First-principles data

With HSE06 + transition-state theory with a kT/h prefactor, we obtain for a regular Hf-O bond near the Hf0.5Zr0.5O2(100) (orthorhombic)/Al2O3 (amorphous) interface (0.0 Å into the amorphous Al2O3 from interface 1, total charge 0, reaction: among the atoms of Hf-O + H2O, a step that breaks Al-O, Al-O, Al-O and O-H and forms Zr-O, Hf-O, Al-O, Al-O, Al-O and O-H) (remark: one path at one site in one model; a more direct path may be much lower; more than one step, with one saddle converged; not checked against measurements) a log10 of the ZPE-corrected forward rate constant in s⁻¹ at 125 °C of -1.0, a log10 of the ZPE-corrected forward rate constant in s⁻¹ at 400 °C of 4.9, a log10(k_rev/s⁻¹) with zero-point energy correction at 125 °C of -0.8 and a log10(k_rev/s⁻¹) with zero-point energy correction at 400 °C of 5.0.
With RPBE, we obtain for diffusion of the interstitial O along the coincidence interface of Si-terminated NiSi2(111) with Ta-terminated WC-type TaN(0001) (matched at 7:12 surface cells, rotated by 10.9°, TaN strained by -1% and -1%) (remark: the same calculation in r2SCAN missed its lab check; an idealized interface) a segregation energy referenced to the identical defect in bulk NiSi2 (negative values favor segregation) of -1.87 eV.
Calculations on AlP (F-43m) with S on 6.25% of the P sites (1.5×10²¹ cm⁻³) (periodic array of neutral dopants, at the undoped r2SCAN lattice, no spin-orbit coupling) with TASK on r2SCAN geometries (remark: not checked against measurements) yield an rms electron–defect scattering matrix element of the dopant multiplied by supercell volume Ω, for q = 1.15 Å⁻¹ at 0.00 eV from the conduction band edge of 49 eV Å³.
With HSE06 hybrid DFT, we obtain for a Pd-on-Si substitution (Pd_{Si}) in β-Si3N4 (charge -3, spin 1/2, about C1 symmetry, nucleus: Pd with 4 N at 2.01 to 2.26 Å and 1 Si at 2.41 Å, part of the defect and with the most spin) an integrated spin magnetization in the atom's Voronoi volume of 0.662 electrons, an atomic s spin population ρs (PAW sphere) of 0.008 electrons, a Np↑ − Np↓ in the atom's PAW sphere of 0.015 electrons and a d-orbital spin population in the atom's PAW sphere of 0.538 electrons.
With PBEsol on HSE06 geometries, we obtain for a S-on-C substitution (S_{C}) in 4H-SiC (4H polytype, charge +1, spin 1/2, on the hexagonal site of C, about Cs symmetry, nucleus: S with 4 Si at 2.18 to 2.31 Å, part of the defect, 2.31 Å from the atom with the most spin) (remark: the isotropic part lacks core polarization) an A_iso(³³S) of 53.1 MHz and a ³³S axial hyperfine coupling constant b (where A∥ = a + 2b) of 1.30 MHz.
With RPBE on r2SCAN+rVV10 geometries, we obtain for a shorted capacitor of wurtzite Al0.67Sc0.33N (0001) on Pt(111) and under Pd(111) (8 cation planes thick, ordered alloy with zigzag chains of the rarer cation, fcc Pt and fcc Pd strained to fit the film, abrupt single-domain model) (remark: not checked against measurements) an up-minus-down polarization difference in n-type SBH, averaged over both electrodes of -0.27 eV and a net energy change on reversing the polarization from down to up of 0.19 J m⁻².
With r2SCAN meta-GGA, we obtain for BaF2 (Fm-3m) (fluorite-type structure, in tension along [100], other stresses relaxed) (remark: past the first instability in r2SCAN) a length of the most stretched F–F bond at 32.5% tensile strain of 4.104 Å, a length of the most stretched F–F bond at 35% tensile strain of 4.181 Å, a length of the most stretched F–F bond at 37.5% tensile strain of 4.259 Å, a length of the most stretched F–F bond at 40% tensile strain of 4.336 Å, a length of the most stretched F–F bond at 42.5% tensile strain of 4.414 Å and a length of the most stretched F–F bond at 45% tensile strain of 4.491 Å.
With r2SCAN meta-GGA, we obtain for a Ga atom (bonded to 4 O; 3.81 Å from the defect) at interstitial H (charge +1; as a hydroxyl; nearest metals In at 2.7 Å, Zn at 2.9 Å, In at 3.0 Å, Zn at 3.0 Å and In at 3.0 Å) in amorphous In-Ga-Zn-O (In:Ga:Zn = 2:2:1) (remark: such values missed their lab check; a learned potential made the glass; includes a lasting rearrangement of the glass; the sign means little, as η is near 1) a ⁷¹Ga QCC (C_Q) of 15.9 MHz and a η (EFG) of 0.90.
Calculations on an O atom (bonded to 2 In and 1 Zn; to 2 In and 2 Zn without the defect; 3.45 Å from the defect) at two interstitial H from a split H2 (charge 0; as one H on metal and a hydroxyl; the metals nearest to either H are Zn at 1.7 Å, In at 2.1 Å, In at 2.6 Å, In at 2.8 Å and In at 2.9 Å) in a-InZnO (In:Zn = 2:1) with HSE06 on r2SCAN geometries (remark: such values missed their lab check; a learned potential made the glass) yield a C_Q (e²qQ/h) of ¹⁷O of 4.11 MHz.
Calculations on a Zn atom (bonded to 4 O; 2.51 Å from the defect) at interstitial H (charge +1; as a hydroxyl; nearest metals Zn at 2.3 Å, Zn at 2.4 Å, Zn at 2.5 Å, Zn at 2.8 Å and In at 3.3 Å) in a-InZnO (In:Zn = 1:3) with r2SCAN meta-GGA (remark: such values missed their lab check; a learned potential made the glass; includes a lasting rearrangement of the glass) yield a nuclear quadrupole coupling constant C_Q of ⁶⁷Zn of 22.8 MHz and a η (EFG) of 0.82.
Calculations on F on N's site next to Fe on Ga's site in wurtzite GaN (P63mc) (charge +2, Cs symmetry) with RPBE at r2SCAN's lattice yield a bond length r(F–Fe) at the defect centre (72-site cell, one-point Brillouin-zone sampling) of 2.146 Å.
Calculations on an O atom (bonded to 4 Zn; 2.62 Å from the defect) at interstitial H (charge -1; as H on metal; nearest metals Zn at 1.7 Å, Zn at 1.8 Å, Zn at 2.3 Å, Zn at 2.4 Å and Zn at 2.7 Å) in a-GaZnO (Ga:Zn = 1:1) with r2SCAN meta-GGA (remark: such values missed their lab check; a learned potential made the glass; usually not the lowest form at this charge; includes a lasting rearrangement of the glass) yield a C_Q (e²qQ/h) of ¹⁷O of -1.28 MHz and a η (EFG) of 0.79.